Simulation summary

At the r2SCAN + SOC level, electrons in PrBr3 (P63/m) shows a 300 K Seebeck coefficient when doped to 1e+18 carriers per cubic centimeter of -523 uV/K, a 300 K Seebeck coefficient when doped to 1e+19 carriers per cubic centimeter of -327 uV/K, a 300 K Seebeck coefficient when doped to 1e+20 carriers per cubic centimeter of -153 uV/K and a 300 K Seebeck coefficient when doped to 1e+21 carriers per cubic centimeter of -84 uV/K.
According to HSE06 + SOC, electrons in BaS3 (P-421m) has a 300 K Seebeck coefficient when doped to 1e+18 carriers per cubic centimeter of -503 uV/K, a 300 K Seebeck coefficient when doped to 1e+19 carriers per cubic centimeter of -306 uV/K, a 300 K Seebeck coefficient when doped to 1e+20 carriers per cubic centimeter of -127 uV/K and a 300 K Seebeck coefficient when doped to 1e+21 carriers per cubic centimeter of -43 uV/K.
According to HSE06 + SOC, holes in HfTiO4 (I-4m2) has a 300 K Seebeck coefficient when doped to 1e+18 carriers per cubic centimeter of 676 uV/K, a 300 K Seebeck coefficient when doped to 1e+19 carriers per cubic centimeter of 478 uV/K, a 300 K Seebeck coefficient when doped to 1e+20 carriers per cubic centimeter of 283 uV/K and a 300 K Seebeck coefficient when doped to 1e+21 carriers per cubic centimeter of 114 uV/K.
At the r2SCAN + SOC level, p-type transport in rhombohedral Sr6P3N (R-3) (remark: The undoped crystal's own electrons and holes change the coefficient by 10 μV/K or more up to 10¹⁹ per cm³ at 900 K, and the second set's often at heavier doping and lower temperature too. Those values hang on the gap, and on giving electrons and holes the same relaxation time. r2SCAN usually makes a gap too narrow. HSE06 gives these bands a gap of 1.54 eV; The holes are so heavy that they may hop rather than move in bands, which the calculation assumes) shows a 300 K Seebeck coefficient when doped to 1e+18 carriers per cubic centimeter of 686 uV/K, a 300 K Seebeck coefficient when doped to 1e+19 carriers per cubic centimeter of 488 uV/K, a 300 K Seebeck coefficient when doped to 1e+20 carriers per cubic centimeter of 289 uV/K and a 300 K Seebeck coefficient when doped to 1e+21 carriers per cubic centimeter of 80 uV/K.
At the r2SCAN + SOC level, holes in N2H9InP2O8 (Fdd2) (remark: The holes are so heavy that they may hop rather than move in bands, which the calculation assumes) shows a 300 K Seebeck coefficient when doped to 1e+18 carriers per cubic centimeter of 789 uV/K, a 300 K Seebeck coefficient when doped to 1e+19 carriers per cubic centimeter of 590 uV/K, a 300 K Seebeck coefficient when doped to 1e+20 carriers per cubic centimeter of 391 uV/K and a 300 K Seebeck coefficient when doped to 1e+21 carriers per cubic centimeter of 187 uV/K.
At the HSE06 + SOC level, conduction electrons in orthorhombic Y3AlO6 (Cmc21) shows a 300 K Seebeck coefficient when doped to 1e+18 carriers per cubic centimeter of -417 uV/K, a 300 K Seebeck coefficient when doped to 1e+19 carriers per cubic centimeter of -227 uV/K, a 300 K Seebeck coefficient when doped to 1e+20 carriers per cubic centimeter of -89 uV/K and a 300 K Seebeck coefficient when doped to 1e+21 carriers per cubic centimeter of -66 uV/K.
At the r2SCAN + SOC level, holes in NaHgCl3 (Pnma) shows a 300 K Seebeck coefficient when doped to 1e+18 carriers per cubic centimeter of 651 uV/K, a 300 K Seebeck coefficient when doped to 1e+19 carriers per cubic centimeter of 452 uV/K, a 300 K Seebeck coefficient when doped to 1e+20 carriers per cubic centimeter of 254 uV/K and a 300 K Seebeck coefficient when doped to 1e+21 carriers per cubic centimeter of 65 uV/K.
According to HSE06 + SOC, p-type transport in orthorhombic CsCdAuS2 (Cmme) has a 300 K Seebeck coefficient when doped to 1e+18 carriers per cubic centimeter of 494 uV/K, a 300 K Seebeck coefficient when doped to 1e+19 carriers per cubic centimeter of 301 uV/K, a 300 K Seebeck coefficient when doped to 1e+20 carriers per cubic centimeter of 149 uV/K and a 300 K Seebeck coefficient when doped to 1e+21 carriers per cubic centimeter of 66 uV/K.
According to HSE06 + SOC, conduction electrons in cubic Li2AuTl (F-43m) has a 300 K Seebeck coefficient when doped to 1e+18 carriers per cubic centimeter of 0 uV/K, a 300 K Seebeck coefficient when doped to 1e+19 carriers per cubic centimeter of 0 uV/K, a 300 K Seebeck coefficient when doped to 1e+20 carriers per cubic centimeter of 0 uV/K and a 300 K Seebeck coefficient when doped to 1e+21 carriers per cubic centimeter of 0 uV/K.
According to HSE06 + SOC, conduction electrons in tetragonal WO3 (P4/nmm) has a 300 K Seebeck coefficient when doped to 1e+18 carriers per cubic centimeter of -497 uV/K, a 300 K Seebeck coefficient when doped to 1e+19 carriers per cubic centimeter of -301 uV/K, a 300 K Seebeck coefficient when doped to 1e+20 carriers per cubic centimeter of -118 uV/K and a 300 K Seebeck coefficient when doped to 1e+21 carriers per cubic centimeter of -15 uV/K.
At the HSE06 + SOC level, holes in CoAsS (Pmn21) shows a 300 K Seebeck coefficient when doped to 1e+18 carriers per cubic centimeter of 429 uV/K, a 300 K Seebeck coefficient when doped to 1e+19 carriers per cubic centimeter of 239 uV/K, a 300 K Seebeck coefficient when doped to 1e+20 carriers per cubic centimeter of 90 uV/K and a 300 K Seebeck coefficient when doped to 1e+21 carriers per cubic centimeter of 18 uV/K.
At the HSE06 + SOC level, conduction electrons in monoclinic C12H8FeN10 (C2/m) (remark: The electrons are so heavy that they may hop rather than move in bands, which the calculation assumes) shows a 300 K Seebeck coefficient when doped to 1e+18 carriers per cubic centimeter of -702 uV/K, a 300 K Seebeck coefficient when doped to 1e+19 carriers per cubic centimeter of -504 uV/K, a 300 K Seebeck coefficient when doped to 1e+20 carriers per cubic centimeter of -306 uV/K and a 300 K Seebeck coefficient when doped to 1e+21 carriers per cubic centimeter of -114 uV/K.
At the HSE06 + SOC level, p-type transport in triclinic C4H12F2Ga2N2O8P2 (P-1) (remark: The holes are so heavy that they may hop rather than move in bands, which the calculation assumes) shows a 300 K Seebeck coefficient when doped to 1e+18 carriers per cubic centimeter of 769 uV/K, a 300 K Seebeck coefficient when doped to 1e+19 carriers per cubic centimeter of 571 uV/K, a 300 K Seebeck coefficient when doped to 1e+20 carriers per cubic centimeter of 372 uV/K and a 300 K Seebeck coefficient when doped to 1e+21 carriers per cubic centimeter of 174 uV/K.
At the HSE06 + SOC level, conduction electrons in rhombohedral Sr2Hf7O16 (R-3) shows a 300 K Seebeck coefficient when doped to 1e+18 carriers per cubic centimeter of -690 uV/K, a 300 K Seebeck coefficient when doped to 1e+19 carriers per cubic centimeter of -491 uV/K, a 300 K Seebeck coefficient when doped to 1e+20 carriers per cubic centimeter of -293 uV/K and a 300 K Seebeck coefficient when doped to 1e+21 carriers per cubic centimeter of -105 uV/K.
At the r2SCAN + SOC level, conduction electrons in orthorhombic Sr2CaP4 (Fdd2) (remark: The undoped crystal's own electrons and holes change the coefficient by 10 μV/K or more up to 10¹⁸ per cm³ at 900 K, and the second set's often at heavier doping and lower temperature too. Those values hang on the gap, and on giving electrons and holes the same relaxation time. r2SCAN usually makes a gap too narrow. HSE06 gives these bands a gap of 1.50 eV) shows a 300 K Seebeck coefficient when doped to 1e+18 carriers per cubic centimeter of -508 uV/K, a 300 K Seebeck coefficient when doped to 1e+19 carriers per cubic centimeter of -317 uV/K, a 300 K Seebeck coefficient when doped to 1e+20 carriers per cubic centimeter of -156 uV/K and a 300 K Seebeck coefficient when doped to 1e+21 carriers per cubic centimeter of -52 uV/K.
At the r2SCAN + SOC level, conduction electrons in hexagonal Ga5O7(OH) (P63mc) shows a 300 K Seebeck coefficient when doped to 1e+18 carriers per cubic centimeter of -328 uV/K, a 300 K Seebeck coefficient when doped to 1e+19 carriers per cubic centimeter of -147 uV/K and a 300 K Seebeck coefficient when doped to 1e+20 carriers per cubic centimeter of -39 uV/K.